DFT results

r2SCAN meta-GGA run on HgBe14S15 (I-4) finished: magnetic moment = 0.0 μB per atom
r2SCAN meta-GGA run on BeGa2I4 (P21) finished: magnetic moment = 0.0 μB per atom
r2SCAN+rVV10 run on LiAlGeSe4 (I222) finished: magnetic moment = 0.0 μB per atom
r2SCAN+rVV10 run on KI (P63/mmc) finished: magnetic moment = 0.0 μB per atom
r2SCAN meta-GGA run on PtIn2 (Fm-3m) finished: magnetic moment = 0.0 μB per atom
r2SCAN meta-GGA run on Mg4Rh4Pd3P6 (Pm-3n) finished: magnetic moment = 0.0 μB per atom
r2SCAN+rVV10 run on LiYTe2 (I41/amd) finished: magnetic moment = 0.0 μB per atom
r2SCAN meta-GGA run on CdTa(BF4)F6 (P21/c) finished: magnetic moment = 0.0 μB per atom
r2SCAN meta-GGA run on AcZrN2 (R-3m) finished: magnetic moment = 0.0 μB per atom
BEEF-vdW run on Gd2BiO4Cl (P4mm) finished: magnetic moment = 0.0 μB per atom
r2SCAN+rVV10 run on CsCaPt5Sb2 (P4/mmm) finished: magnetic moment = 0.0 μB per atom
r2SCAN meta-GGA run on CsRbNb2N4 (Pbca) finished: magnetic moment = 0.0 μB per atom
r2SCAN meta-GGA run on CsAuF6 (cesium hexafluoroaurate) (F-43m) finished: magnetic moment = 0.0 μB per atom
r2SCAN meta-GGA run on Pb2ZnF6 (Cmce) finished: magnetic moment = 0.0 μB per atom
r2SCAN+rVV10 run on TlPO3 (C2221) finished: magnetic moment = 0.0 μB per atom
r2SCAN meta-GGA run on GdY2Cd3 (P4/mmm) finished: magnetic moment = 1.3 μB per atom